First-principles data

| Crystal | Space group | System | Functional | Density of states within about 0.4 eV of the Fermi level [states/eV per atom] |
|---|---|---|---|---|
| La2Au4Ga3Si | P-4m2 | neutral La-on-Ga antisite (4-fold site), 30-atom cell | HSE06 | 0.374 |
| Hf6GeAs2 | P31m | hafnium-site niobium (12-fold site), 1/18 substitution | LDA | 0.558 |
| TiVCrMn | P4mm | - | r2SCAN+rVV10 | 1.090 |
| Zr2NbCN2 | P-3m1 | carbon-site silicon, doped with 25% silicon | HSEsol | 0.259 |